Computed values

Task: estimate the harmonic transition-state theory on rev-vdW-DF2 result for the reaction SiH(CH3)3* → Si(CH3)3* + H* on Ir(111) precovered with 7.8 Cl per nm² (1.03 nm² cell) (remark: this method missed its lab check on clean surfaces' barriers; the search may have missed a lower arrangement of the layer; any barrier to entering the layer is left out; may be too fast, as any rise to the separated fragments isn't counted).
Answer: log10 γ (reaction probability per gas-phase collision with the surface, no blocking by the layer, 300 °C) -6.0

Q: What does harmonic transition-state theory on r2SCAN+rVV10//rev-vdW-DF2 give for the decomposition of surface-bound (CH₃)₂NNH₂ to surface-bound CH₃N(CH₂)NH₂ and H on Mo(110) with 10.7 coadsorbed O atoms per nm² (supercell area of 1.12 nm²) (remark: the same calculation in rev-vdW-DF2 missed its lab check on clean surfaces' barriers; the layer has a lower arrangement that the search missed; the barrier may be too high, as the path starts above the reactants' lowest state; the layer rearranges into a higher form than its reference, and a lower one may exist; any barrier to entering the layer is left out; may be too fast, as any rise to the separated fragments isn't counted)?
A: The log10 γ (reaction probability per gas-phase collision with the surface, no blocking by the layer, 300 °C) is -1.0.

Q: What does harmonic transition-state theory on r2SCAN+rVV10//rev-vdW-DF2 give for HCHO* → CH₂* + O* on ethylbenzene-precovered Ru(0001) (1.3 molecules/nm²) (1.59 nm² cell, PhEt: ethylbenzene) (remark: the same calculation in rev-vdW-DF2 missed its lab check on clean surfaces' barriers; any barrier to entering the layer is left out)?
A: The log10 γ (reaction probability per gas-phase collision with the surface, no blocking by the layer, 300 °C) is 0.0.